Within r2SCAN+U, V3RbCs2F12 (space group P-1) is found to have a TC of 8.3 K, a MFA critical temperature Tc of 20 K, a θCW of 19 K, a magnon band width of 11 meV, a Dsw of 5.5 meV Å² and an exchange stiffness constant of 0.04 pJ/m. Within r2SCAN+U, FeTi2O2(PO4)2 (space group P21/c) is found to have a TC of 0.42 K, a MFA critical temperature Tc of 0.85 K, a θCW of 0.85 K, a magnon band width of 0.27 meV, a Dsw of 0.23 meV Å² and an exchange stiffness constant of 0.00 pJ/m.